Computed values

Compound; Case; Theory; Remark; Surface energy γ [J/m2]
beta1-trinickel silicide; (111) slab, 8.0 Å thick film; DFT (PBE); doubtful: it includes the strain energy of another functional's geometry; 1.9